Calculated properties

Q: What does r2SCAN meta-GGA give for the (10-1) facet of triclinic Nb3S5 in P1 (terminated by half a plane of Nb over 5 S)?
A: The surface energy averaged over both terminations is 0.70 J/m^2 and the mean direction-averaged surface stress (tensile positive) is 0.0 N/m.

Q: What does r2SCAN meta-GGA give for the (001) facet of tetragonal Sc2FeZnC in P4/mmm (terminated by Sc2C over FeZn)?
A: The E_vac − E_F is 3.43 eV.

Q: What does PBE0 give for B on Be's site next to F on O's site in wurtzite BeO in P63mc (remark: B_Be–F_O can rearrange into a lower defect)?
A: The E(2+/+) - E_VBM is 6.31 eV, the E(+/0) - E_VBM is 6.55 eV, the E(0/−) - E_VBM is 8.06 eV and the E(−/2−) - E_VBM is 8.10 eV.

Task: estimate the HSE06 hybrid DFT result for the (100) facet of orthorhombic Rb2BeF4 (rubidium tetrafluoroberyllate) in Pnma (terminated by Rb over F, from the bulk band edges).
Answer: IP 8.35 eV

Task: estimate the r²SCAN with HSE06 band edges result for S on the N site in monoclinic Sr5Ge2N6 in C2/c (site 8f at 0.22 0.07 0.44, in equilibrium with the phases into which the crystal would decompose).
Answer: defect formation enthalpy with the Fermi energy at midgap 1.81 eV

Task: estimate the HSE06 hybrid DFT result for Sn on the In site in cubic ordered In0.25Ga0.75As in P-43m (remark: further charges may be stable).
Answer: E(+/0) - E_VBM 1.00 eV and E_CBM - E(+/0) 0.00 eV

Q: What does r²SCAN+rVV10 with HSE06 band edges give for a Cu vacancy in emplectite BiCuS2 (in the growth that favours it most)?
A: The defect formation enthalpy with the Fermi energy at midgap is 0.61 eV.

Task: estimate the r²SCAN with HSE06 band edges result for a H interstitial defect in monoclinic Ca4Al2Si2O11 in C2.
Answer: E(+/−) - E_VBM 3.83 eV and E_CBM - E(+/−) 2.74 eV

Task: estimate the HSE06 hybrid DFT result for the (110) facet of triclinic ordered In0.25Ga1.75O3 in P-1 (terminated by 3 O over InGa3O5, from the bulk band edges).
Answer: IP 7.85 eV

Task: estimate the r²SCAN+rVV10 result for the (110) facet of rock-salt barium telluride (terminated by BaTe over BaTe).
Answer: perpendicular relaxation of the outermost barium atoms away from the slab's central plane -0.17 angstrom and perpendicular relaxation of the outermost tellurium atoms away from the slab's central plane -0.02 angstrom

Task: estimate the r²SCAN with HSE06 band edges result for Sb on the Sn site in monoclinic Cu6Zn3Sn3Se4S8 in Cm (site 2a at 0.0 0 0.51).
Answer: zero-phonon line energy E_ZPL for capture of a hole by the defect with charge 0 0.53 eV, relaxation energy for hole capture in charge state 0 0.11 eV, avg. phonon energy (h⁺ capture at q = 0) 24 meV, lower bound on the electron–phonon coupling strength (Huang–Rhys S) for hole capture at defect charge 0 4.7, classical barrier ΔE_b for non-radiative hole capture in the 0 charge state 0.37 eV and luminescence band maximum for radiative capture of a hole by the defect with charge 0 0.41 eV

Q: What does r²SCAN+rVV10 give for a self-trapped electron in CdAlAsSe in R3m (remark: no self-trapped carrier was found)?
A: The trapping energy E_trap is 0.00 eV.